Calculated properties

WC (P-6m2), N migration by the interstitial mechanism, at rest N takes a site of C and pushes that atom out | DFT-r2SCAN (remark: not checked against measurements; a lower path may have been missed) | 3D migration energy barrier E_m without zero-point correction: 2.54 eV | migration energy for three-dimensional diffusion including zero-point energy: 2.46 eV
hexagonal AlCTi₂ (P6₃/mmc), interstitial He diffusion | RPBE on rescaled r²SCAN geometries (remark: not checked against measurements) | 3D migration energy barrier E_m without zero-point correction: 3.87 eV | E_m for 3D diffusion (incl. r2SCAN ZPE): 3.93 eV
cubic AlIr (Pm3̄m), interstitial Br diffusion | PBEsol on rescaled r²SCAN geometries (remark: not checked against measurements; the real crystal is probably full of vacancies, unlike this ideal one; the small cell strains the interstitial, raising its energy; the small cell strains the saddle, raising its energy; the path seems to pass a lower site, so the real barrier is higher) | 3D migration energy barrier E_m without zero-point correction: 1.04 eV | E_m for 3D diffusion (incl. r2SCAN ZPE): 1.03 eV
hexagonal B₂Hf (P6/mmm), interstitial F diffusion | DFT-r2SCAN (remark: not checked against measurements) | 3D migration energy barrier E_m without zero-point correction: 2.12 eV | migration energy for three-dimensional diffusion including zero-point energy: 2.09 eV
TiAl (P4/mmm), He migration by the interstitial mechanism | r²SCAN+rVV10 on rescaled r²SCAN geometries (remark: not checked against measurements; run without spin, though r2SCAN would give the crystal moments) | 3D migration energy barrier E_m without zero-point correction: 0.29 eV | E_m for 3D diffusion (incl. r2SCAN ZPE): 0.27 eV
cubic Ni (Fm3̄m), interstitial I diffusion, ferromagnetic, at rest I takes a site of Ni and pushes that atom out | RPBE (remark: not checked against measurements; the lowest interstitial has a host atom off its site, which may take a high barrier to reach; in the undisturbed crystal it would dissolve less, bind to vacancies more strongly and perhaps move faster; the small cell strains the interstitial, raising its energy; the small cell strains the saddle, raising its energy) | 3D migration energy barrier E_m without zero-point correction: 0.69 eV | migration energy for three-dimensional diffusion including zero-point energy: 0.69 eV